First-principles data

r²SCAN run on Au6CuSnSr2 (No. 12) finished: ratio of absorption cross-section to particle volume for a small sphere suspended in water at wavelengths of 400 to 700 nm = 26 μm²/μm³, ratio of absorption cross-section to particle volume for a small sphere suspended in water at wavelengths of 700 to 1350 nm = 4.5 μm²/μm³
r²SCAN run on Ba2In3SnZn4 (No. 115) finished: ratio of absorption cross-section to particle volume for a small sphere suspended in water at wavelengths of 400 to 700 nm = 15 μm²/μm³, ratio of absorption cross-section to particle volume for a small sphere suspended in water at wavelengths of 700 to 1350 nm = 6.7 μm²/μm³
r²SCAN run on SrPtP (P-6m2) finished: ratio of absorption cross-section to particle volume for a small sphere suspended in water at wavelengths of 400 to 700 nm = 30 μm²/μm³, ratio of absorption cross-section to particle volume for a small sphere suspended in water at wavelengths of 700 to 1350 nm = 3.7 μm²/μm³
r²SCAN run on Ir2CuZn (C2/m) finished: ratio of absorption cross-section to particle volume for a small sphere suspended in water at wavelengths of 400 to 700 nm = 13 μm²/μm³, ratio of absorption cross-section to particle volume for a small sphere suspended in water at wavelengths of 700 to 1350 nm = 4.7 μm²/μm³
r²SCAN run on Al8NbY3 (No. 160) finished: ratio of absorption cross-section to particle volume for a small sphere suspended in water at wavelengths of 400 to 700 nm = 11 μm²/μm³, ratio of absorption cross-section to particle volume for a small sphere suspended in water at wavelengths of 700 to 1350 nm = 3.5 μm²/μm³
r²SCAN run on Hf2Ir2Sn (No. 127) finished: ratio of absorption cross-section to particle volume for a small sphere suspended in water at wavelengths of 400 to 700 nm = 12 μm²/μm³, ratio of absorption cross-section to particle volume for a small sphere suspended in water at wavelengths of 700 to 1350 nm = 3.8 μm²/μm³
r²SCAN run on As3La2Rh4Zr (No. 115) finished: ratio of absorption cross-section to particle volume for a small sphere suspended in water at wavelengths of 400 to 700 nm = 11 μm²/μm³, ratio of absorption cross-section to particle volume for a small sphere suspended in water at wavelengths of 700 to 1350 nm = 4.7 μm²/μm³
r²SCAN run on Ga4PdRh3 (No. 47) finished: ratio of absorption cross-section to particle volume for a small sphere suspended in water at wavelengths of 400 to 700 nm = 19 μm²/μm³, ratio of absorption cross-section to particle volume for a small sphere suspended in water at wavelengths of 700 to 1350 nm = 7.1 μm²/μm³
r²SCAN run on B2Co2Gd (No. 139) finished: ratio of absorption cross-section to particle volume for a small sphere suspended in water at wavelengths of 400 to 700 nm = 18 μm²/μm³, ratio of absorption cross-section to particle volume for a small sphere suspended in water at wavelengths of 700 to 1350 nm = 6.3 μm²/μm³
r²SCAN run on Pt2TaV5 (No. 115) finished: ratio of absorption cross-section to particle volume for a small sphere suspended in water at wavelengths of 400 to 700 nm = 11 μm²/μm³, ratio of absorption cross-section to particle volume for a small sphere suspended in water at wavelengths of 700 to 1350 nm = 2.9 μm²/μm³
r²SCAN run on HfRh5Ti2 (No. 55) finished: ratio of absorption cross-section to particle volume for a small sphere suspended in water at wavelengths of 400 to 700 nm = 8.7 μm²/μm³, ratio of absorption cross-section to particle volume for a small sphere suspended in water at wavelengths of 700 to 1350 nm = 3.4 μm²/μm³
r²SCAN+rVV10 run on Ba2CsS4Sn (No. 63) finished: ratio of absorption cross-section to particle volume for a small sphere suspended in water at wavelengths of 400 to 700 nm = 1.9 μm²/μm³, ratio of absorption cross-section to particle volume for a small sphere suspended in water at wavelengths of 700 to 1350 nm = 13 μm²/μm³